the product complex of the gas-phase protolysis Sc(MeCp)3 + HI → Sc(MeCp)2I + MeCpH (singlet; MeCpH: 1-methylcyclopentadiene) was studied in ωB97X-D3(BJ), where its H–C distance (bond formed in the reaction) equals 1.11 Å and its Mayer bond order for the hydrogen–carbon bond established in the course of the reaction equals 0.91.
Within ωB97X-D3(BJ), the transition state of the gas-phase silylation MoCp2Cl2 + SiH4 → Mo(SiH3)CpCl2 + CpH (on the singlet surface) is found to have a H···C separation in the nascent bond of 1.43 Å and a Mayer bond order between the bond-forming H and C atoms of 0.30.
Within ωB97X-D3(BJ), the transition state of the gas-phase protolysis MoHCp(CO)3 + N2H4 → MoH(NH2NH)(CO)3 + CpH (on the singlet surface) is found to have a H···C separation in the nascent bond of 1.34 Å and a Mayer bond order between the bond-forming H and C atoms of 0.56.
Within ωB97X-D3(BJ), the transition state of the gas-phase protolysis NiCp(NO) + HCl → NiCl(NO) + CpH (on the singlet surface) (remark: spin-contaminated) is found to have a H···C separation in the nascent bond of 1.83 Å and a Mayer bond order between the bond-forming H and C atoms of 0.14.